Task: estimate the r2SCAN meta-GGA result for SrP2Se6 [P-1].
Answer: formation energy per atom -0.54 eV/atom

Task: estimate the r2SCAN meta-GGA result for HfMn4P2 [P4_2/mnm, #136].
Answer: G 87 GPa and Young's modulus 213 GPa

Task: estimate the r2SCAN+U result for PaMo3O10 [P6mm, #183].
Answer: formation energy per atom -2.47 eV/atom

Task: estimate the PBEsol+DMFT at 600 K with a fixed double counting, paramagnetic result for Co2SnGe [P2_1/c, #14].
Answer: PM-state E_gap (DMFT) 0.0 eV, DFT+DMFT mass enhancement factor 1.39, coefficient of the T-linear electronic heat capacity per formula unit in DMFT 9.3 mJ/(mol K²), maximum DMFT instantaneous local moment √⟨m_z²⟩ 1.38 μB and maximum persistent local moment μ_loc (one Cartesian component, paramagnetic DMFT) 0.20 μB